Computed values

Q: What does HSE06 ΔSCF on r2SCAN+rVV10 geometries give for a C atom (in a molecule with no bond to the surface; bonded to H, 2 C and Hf; one of 10 alike) of intact adsorbed HfCp2Me2 on amorphous SiO2 with 4.1 OH per nm² (coverage 0.69 per nm²) (remark: not checked against measurements; one small patch, and a learned potential made the glass; the surface is metastable, as it has a lower form)?
A: The core-level C 1s binding-energy shift (relative to C bonded to H, 2 C and Hf in gaseous HfCp2Me2) is -0.37 eV.